Computed values

Compound  Theory  Remark  Result
hexagonal Dy(10-10) on top of hexagonal MgB2(10-11)  r2SCAN+rVV10  -  work of separation 2.68 J/m²; shortest distance across 2.41 Å; contact potential -0.128 eV
P63/mmc Ti3Al(0001) on P42/mnm MoO2(101)  r2SCAN+rVV10  -  work of separation 4.65 J/m²; shortest distance across 2.02 Å
cubic TaC(100) on top of orthorhombic SrSnO3(001)  r2SCAN+rVV10  this method failed a lab check: work of separation  work of separation 2.25 J/m²
cubic CsPbCl3(100) on top of cubic Ge(100)  r2SCAN+rVV10  -  work of separation 0.388 J/m²; shortest distance across 2.56 Å; interface dipole -2.17 eV